With r2SCAN+U+rVV10, we obtain for Cs2CrSnCl6 (C2/c) a ρ_calc of 3.44 g/cc and a ΔE vs. competing phases of 37 meV per atom.

With DFT-r2SCAN, we obtain for BaAuSn (Pnma) a ρ_calc of 8.69 g/cc, a ΔE vs. competing phases of 59 meV per atom, a cohesive energy of 3.65 eV per atom and a density of states at the Fermi energy of 0.73 per eV per atom.

With DFT-PBE, we obtain for C₅Sc₂V₃ (C2/m) a ρ_calc of 4.94 g/cc, a ΔE vs. competing phases of 142 meV per atom, a cohesive energy of 6.76 eV per atom and a density of states at the Fermi energy of 0.34 per eV per atom.

With DFT-r2SCAN, we obtain for YPdAl2 (Cmcm) a ρ_calc of 5.44 g/cc, a ΔE vs. competing phases of -9 meV per atom, a cohesive energy of 4.69 eV per atom and a density of states at the Fermi energy of 0.41 per eV per atom.

With DFT-PBE, we obtain for AgK₂P (Cmcm) a ρ_calc of 3.10 g/cc, a ΔE vs. competing phases of -37 meV per atom and a cohesive energy of 2.30 eV per atom.

With r2SCAN+rVV10, we obtain for BaGe₃O₉Sn (P6̄c2) a ρ_calc of 4.84 g/cc, a ΔE vs. competing phases of 24 meV per atom and a cohesive energy of 5.24 eV per atom.

With DFT-PBE, we obtain for Ba3VTe4Br (I4/mcm) a ρ_calc of 5.30 g/cc, a ΔE vs. competing phases of 102 meV per atom, a cohesive energy of 3.83 eV per atom and a density of states at the Fermi energy of 0.10 per eV per atom.

With DFT-r2SCAN, we obtain for Na₆O₁₀Ru₃ (C2) a ρ_calc of 4.47 g/cc, a ΔE vs. competing phases of 36 meV per atom and a cohesive energy of 4.33 eV per atom.

Calculations on AsMoNb (Pnma) with DFT-PBE yield a ρ_calc of 8.97 g/cc, a ΔE vs. competing phases of 147 meV per atom, a cohesive energy of 5.74 eV per atom and a density of states at the Fermi energy of 0.60 per eV per atom.

With r2SCAN+U, we obtain for RbAgFeF6 (Pmmm) a ρ_calc of 4.17 g/cc, a ΔE vs. competing phases of 39 meV per atom and a density of states at the Fermi energy of 0.12 per eV per atom.

Calculations on Cl₂Cs₂Fe₂O₃ (R32) with DFT-PBE yield a ρ_calc of 3.19 g/cc, a ΔE vs. competing phases of 34 meV per atom and a cohesive energy of 4.18 eV per atom.

With DFT-PBE, we obtain for Ag₂La₃Mg₃Zn (P6̄2m) a ρ_calc of 5.42 g/cc, a ΔE vs. competing phases of 3 meV per atom, a cohesive energy of 2.87 eV per atom and a density of states at the Fermi energy of 0.95 per eV per atom.

With r2SCAN+rVV10, we obtain for LaAcCl6 (P-1) a ρ_calc of 4.37 g/cc, a ΔE vs. competing phases of 3 meV per atom and a cohesive energy of 4.91 eV per atom.

Calculations on ArAs2 (P-3m1) with r2SCAN+D4 yield a ρ_calc of 3.43 g/cc and a ΔE vs. competing phases of 26 meV per atom.

In the lab, RbAuF4 (I4/mcm) shows a density of 5.25 g/cm³ (KBrF4 type, powder, X-ray density). With r2SCAN+rVV10, we obtain for RbAuF4 (I4/mcm) a ρ_calc of 5.45 g/cc, a ΔE vs. competing phases of 11 meV per atom and a cohesive energy of 3.33 eV per atom.

Calculations on Cs3Hf2Cl9 (P63/mmc) with r2SCAN+rVV10 yield a ρ_calc of 4.31 g/cc, a ΔE vs. competing phases of 64 meV per atom and a cohesive energy of 4.23 eV per atom.

With r2SCAN+U, we obtain for CrF₆KPd (P3̄1c) a ρ_calc of 3.55 g/cc and a ΔE vs. competing phases of 20 meV per atom.

With DFT-r2SCAN, we obtain for O₃RuY (Pnma) a ρ_calc of 6.91 g/cc, a ΔE vs. competing phases of 73 meV per atom and a cohesive energy of 6.23 eV per atom.

With r2SCAN+rVV10, we obtain for Br₂CeCl₂ (P2/c) a ρ_calc of 3.74 g/cc, a ΔE vs. competing phases of 92 meV per atom and a cohesive energy of 3.95 eV per atom.

In experiments on AgBiSe2 (P-3m1), the density is 7.95 g/cm³ (300 K, X-ray density). With optB86b-vdW, we obtain for rhombohedral AgBiSe₂ a ρ_calc of 8.01 g/cc.

When PtS2 (hexagonal, P-3m1) is measured, the density is 7.66 g/cm³ (powder). With r2SCAN+D4, we obtain for PtS2 (Pbca) a ρ_calc of 7.10 g/cc.

With DFT-r2SCAN, we obtain for Cu₄Nb₅Si₄ (I4/m) a ρ_calc of 7.42 g/cc, a ΔE vs. competing phases of -13 meV per atom, a cohesive energy of 5.65 eV per atom and a density of states at the Fermi energy of 0.28 per eV per atom.

With DFT-r2SCAN, we obtain for NdPt₃Si₂ (Imma) a ρ_calc of 12.56 g/cc, a ΔE vs. competing phases of 159 meV per atom and a density of states at the Fermi energy of 0.42 per eV per atom.

Calculations on ReSbV₆ (Pm3̄) with DFT-r2SCAN yield a ρ_calc of 8.93 g/cc, a ΔE vs. competing phases of 80 meV per atom, a cohesive energy of 4.98 eV per atom and a density of states at the Fermi energy of 0.65 per eV per atom.

Calculations on FeNiO₇Sr₃ (I4mm) with DFT-r2SCAN yield a ρ_calc of 5.62 g/cc, a ΔE vs. competing phases of 41 meV per atom, a cohesive energy of 5.13 eV per atom and a density of states at the Fermi energy of 0.09 per eV per atom.

Calculations on BGe₃HfTa₄ (P3̄1m) (spin-unpolarized) with DFT-PBE yield a ρ_calc of 13.25 g/cc, a cohesive energy of 6.77 eV per atom and a density of states at the Fermi energy of 0.34 per eV per atom.

With DFT-r2SCAN, we obtain for SrRhCuP2 (P4/nmm) a ρ_calc of 5.81 g/cc, a ΔE vs. competing phases of 41 meV per atom, a cohesive energy of 4.44 eV per atom and a density of states at the Fermi energy of 0.41 per eV per atom.

Calculations on CsB2F7 (Pba2) with DFT-PBE yield a ρ_calc of 2.61 g/cc, a ΔE vs. competing phases of 0 meV per atom and a cohesive energy of 5.08 eV per atom.

With r2SCAN+rVV10, we obtain for K₃NaO₁₂Tc₂W₂ (R3̄m) a ρ_calc of 6.24 g/cc, a ΔE vs. competing phases of 10 meV per atom and a cohesive energy of 5.59 eV per atom.

Calculations on Ca2Hf3Ta2O13 (P1) with DFT-r2SCAN yield a ρ_calc of 8.55 g/cc, a ΔE vs. competing phases of 36 meV per atom and a cohesive energy of 7.31 eV per atom.

Calculations on CoLuO₃ (P3̄m1) with r2SCAN+U yield a ρ_calc of 7.93 g/cc, a ΔE vs. competing phases of 110 meV per atom and a density of states at the Fermi energy of 0.05 per eV per atom.

Calculations on AlF₆LiPd (P3̄1c) with DFT-r2SCAN yield a ρ_calc of 4.32 g/cc, a ΔE vs. competing phases of 0 meV per atom and a cohesive energy of 4.52 eV per atom.